the elementary step IrF* → Ir* + F* on Ir(111) in the presence of 16.5 preadsorbed Si* per nm² (periodic surface cell of 1.03 square nanometres) was studied in optB88-vdW//rev-vdW-DF2 (remark: the same calculation in rev-vdW-DF2 missed its lab check on clean surfaces' barriers; the surface itself rearranges; the layer rearranges into a lower form than its reference; the layer has a lower arrangement that the search missed; counts from the reactant's rearranged layer; the top may be too high, as its layer is in a higher form than the reactant's; the layer is metastable), where its forward barrier Ea,fwd, referenced to the adsorbed reactant equals 0.27 eV.

MoO2I2(ads) → MoOI2(ads) + O(ads) on Mo(321) at an O precoverage of 10.8 nm⁻² (periodic surface cell of 1.11 square nanometres) was studied in r2SCAN+rVV10//rev-vdW-DF2 (remark: the same calculation in rev-vdW-DF2 missed its lab check on clean surfaces' barriers; the layer rearranges into a higher form than its reference, and a lower one may exist; it may split as it lands; the barrier may be far too high, as the path may not begin at the reactant's lowest pose; the saddle has no imaginary mode on a rigid slab), where its forward barrier Ea,fwd, referenced to the adsorbed reactant equals 1.30 eV.

Within RPBE//rev-vdW-DF2, the reaction Rh(CH2CHCHCH2)(Cp)* → Rh(Cp)* + CH2CHCHCH2* on Rh(211) precovered with 7.9 NH per nm² (1.78 nm² cell) (remark: the reactant is unbound in this method, so this means little) is found to have a forward barrier Ea,fwd, referenced to the adsorbed reactant of 2.05 eV.

the surface reaction SiHBr3* → SiBr3* + H* over ZrSi2(021), Si-terminated, axes c < a < b was studied in optB88-vdW//rev-vdW-DF2 (remark: the same calculation in rev-vdW-DF2 missed its lab check), where its forward barrier Ea,fwd, referenced to the adsorbed reactant equals 0.13 eV and its ETS − E(gas-phase reactant) equals -0.46 eV.

the dissociation of adsorbed Co(acac)3 into adsorbed Co(CH3C(O)CHC(CH2)O)(acac)2 and adsorbed H on Co(0001) (acac: acetylacetonate) was studied in RPBE//rev-vdW-DF2 (remark: close to its periodic image, so may depend on the cell's size; the barrier may be far too high, as the path may not begin at the reactant's lowest pose; it probably has a faster way to split; the reactant is unbound in this method, so this means little), where its forward barrier Ea,fwd, referenced to the adsorbed reactant equals 0.85 eV.

Within RPBE//rev-vdW-DF2, the dissociation of SiH2F2* into SiHF2* and H* on the Si-terminated HfSi(210) surface (lattice parameters b < c < a) (remark: the top lies below the separated reactants or products) is found to have a forward barrier Ea,fwd, referenced to the adsorbed reactant of 0.32 eV and an ETS − E(gas-phase reactant) of -0.37 eV.

the reaction AlH(CH3)2* → AlH(CH3)* + CH3* on Al-terminated γ-TiAl(110) precovered with 10.2 CH3 per nm² (periodic surface cell of 1.37 square nanometres) was studied in RPBE//rev-vdW-DF2 (remark: the surface itself rearranges; an adsorbed state may be short-lived; it may split as it lands; the layer has a lower arrangement that the search missed; the layer rearranges into a higher form than its reference, and a lower one may exist; may include a further rebuilding of the surface; the reactant is unbound in this method, so this means little), where its forward barrier Ea,fwd, referenced to the adsorbed reactant equals 3.72 eV.

the reaction Co(acac)2* → Co(acac)* + acac* on Co/Si-terminated CoSi(100) precovered with 3.8 I per nm² (1.56 nm² cell, acac: acetylacetonate) was studied in rev-vdW-DF2 (remark: this method missed its lab check on clean surfaces' barriers; a pose with a barely broken bond is lower; an adsorbed state may be short-lived; the surface itself rearranges; the search may have missed a lower arrangement of the layer; a lower path may have been missed; only an estimate, as no saddle converged), where its forward barrier Ea,fwd, referenced to the adsorbed reactant equals 0.44 eV.